First-principles data

KTl2In3Cl6 (C2/m, No. 12); r²SCAN+rVV10; mean Bader effective charge QB of K: 0.85 e; mean Bader effective charge QB of Tl: 0.72 e; mean Bader effective charge QB of In: 0.78 e; mean Bader effective charge QB of Cl: -0.77 e
SrSc2Se4 (P2/m, No. 10); r²SCAN+rVV10; zz component of the Sr electric-field-gradient tensor in its principal axis system: -3.45 ×10²¹ V/m²; EFG asymmetry (Sr): 0.60; unsigned quadrupole coupling constant (QCC) of Sr: 25.4 MHz; highest Sr NQR frequency: 4.11 MHz